First-principles data

A Ti atom (bonded to 5 O at 1.80 to 2.22 Å and 1 N at 2.29 Å; 3.4 Å from the defect's centre; 2.1 Å into the amorphous HfO2 from the electrode's outer plane) at Cl on N's site (in the electrode's outer plane) in a stack of amorphous HfO2 between TiN(001) electrodes with 5.2 more O per nm² was studied in r2SCAN meta-GGA (remark: one small model of the interface; the stack has a lower, rebuilt form; includes a wider rearrangement of the stack; atoms move off their sites), where its Ti Bader charge (ground state) equals 2.26 e and its electron gain Δn at the core-hole site (bands within ~1 eV of E<sub>F</sub>) equals 1.00. Within r²SCAN on r²SCAN+rVV10 geometries, a surface Ti atom (bonded to 5 O, and to N of the adsorbate; 1.1 Å below the adsorbate-free surface's top heavy atom) beside the adsorbed product of the step Hf(NMe2)4 → Hf(NMe2)3* + NMe2* on bare rutile TiO2(110) (coverage 0.87 per nm²) (remark: the product may have lower forms) is found to have a Ti Bader charge (ground state) of 2.30 e. Within r2SCAN meta-GGA, the point defect Ti<sub>Si</sub> in nickel silicide (NiSi) in Pnma is found to have a QTAIM atomic charge q(Ti) of 1.45 e, a local magnetic moment on Ti of 0.0 μB, a defect relaxation volume of 3.6 Å³, a d<sub>min</sub>(Ti-Ni) of 2.35 Å and a d<sub>min</sub>(Ti-Si) of 2.72 Å. Within r²SCAN on r²SCAN+rVV10 geometries, a surface Ti atom (bonded to 3 O, and to 2 F and Cl of the adsorbate; 1.2 Å above the adsorbate-free surface's top heavy atom) beside reacted ClF3 (split into Cl (on Ti), 2 × F (on Ti) and HF (with H from the slab, with no bond to the surface)) on O-terminated TiN(111) (1 ML of O on the sites of the next N layer, with H on one third of the O atoms) (adsorption density 1.08 nm⁻²) (remark: an idealized termination; other products may be lower) is found to have a Ti Bader charge (ground state) of 2.33 e and a Bader charge on core-ionised Ti, counting the hole's positive charge of 1.98 e. Ga-site Ti at the (111) ISF in gallium arsenide (GaAs) in F-43m (defect charge of +1) was studied in r²SCAN (VASP), where its Bader charge on Ti at the site closest to the fault plane equals 1.5 e, its distance from Ti on the site closest to the fault plane to its nearest As neighbor equals 2.476 Å, its off-center displacement of Ti at the site closest to the fault plane equals 0.02 Å, its titanium Bader net charge away from the fault (bulk-like site) equals 1.5 e, its smallest titanium–arsenic separation well away from the fault equals 2.478 Å and its distance of the Ti atom from its ideal site in the bulk-like region far from the fault equals 0.01 Å. Within r²SCAN on r²SCAN+rVV10 geometries, a surface Ti atom (bonded to 2 H and 7 Si; level with the adsorbate-free surface's top heavy atom) beside intact adsorbed trisilylamine on bare (001) surface of C54-TiSi<sub>2</sub> (adsorption density 0.64 nm⁻²) (remark: the thin slab distorts; the surface is metastable, as it has a lower form; at best metastable, as a reacted form is lower; a bond of the surface opens) is found to have a Ti Bader charge (ground state) of 1.30 e and a Bader charge on core-ionised Ti, counting the hole's positive charge of 0.90 e. A Ti atom (bonded to 4 Cl, and to O of the surface) of intact adsorbed TiCl4 on hydroxylated (111) surface of MgO with a bridging OH coverage of 13.1 nm⁻² (adsorption density 1.09 nm⁻²) was studied in r²SCAN on r²SCAN+rVV10 geometries (remark: a bond of the surface opens; less sure, as electrons probably drifted into a level that the hole pulls down), where its Bader charge on core-ionised Ti, counting the hole's positive charge equals 1.85 e and its screening electrons gained by the adsorbate with the core hole (Bader count, which overstates charge transfer) equals 0.43. Within r2SCAN meta-GGA, vacancy-assisted Ti migration in tungsten nitride (W<sub>2</sub>N) in I4<sub>1</sub>/amd (W-site substitutional–vacancy pair, vacancy also on the W site) is found to have a Bader charge on Ti at the saddle point of 1.41 e, a local magnetic moment on Ti in the transition state of 0.0 μB, a relaxation volume ΔV<sub>rel</sub> at the transition state of 1.6 Å³, a nearest titanium-nitrogen distance at the transition state of 1.99 Å and a nearest titanium-tungsten distance at the transition state of 2.49 Å.